| Crystal | Space group | System | Theory | Remark | Result |
|---|---|---|---|---|---|
| cubic ordered InAs₀.₂₅P₀.₇₅ | P-43m | fluorine replacing phosphorus, ordered phase of the alloy | r2SCAN+rVV10 with HSE06 band edges | - | (2+/0) CTL above the VBM 0.42 eV; (2+/0) CTL below the CBM 0.73 eV |
| substitutional defect N_O in an unsupported BiOCl sheet one monolayer thick | - | - | HSE06 | one charge is never the lowest in HSE06 (negative U); such values missed their lab check | (2+/1+) CTL above the VBM 1.39 eV; (2+/1+) CTL below the CBM 2.38 eV; position of the +2/+1 defect transition level relative to E_vac -6.79 eV; (1+/0) CTL above the VBM 1.14 eV; donor ionization energy (1+/0) 2.63 eV; position of the +1/0 defect transition level relative to E_vac -7.04 eV |